Calculated properties

Within HSE06 hybrid DFT, Mg₄₇Zn₆OsN₃₆ (P6̄) is found to have a calculated bandgap energy of 1.24 eV. Ca₄AgTe₅ (I4/m) was studied in r2SCAN meta-GGA, where its E_f equals -1.46 eV per atom. Within r²SCAN+rVV10, the TlIn₃(BO₃)₄ (011̄2) surface (R3̄c) is found to have an ionization potential (semilocal DFT) of 7.53 eV and a depth of the conduction band minimum below the vacuum level in semilocal DFT of 4.79 eV. Within r2SCAN meta-GGA, potassium beta-alumina (KAl₁₁O₁₇) is found to have a total magnetic moment per atom of 0.00 μB per atom.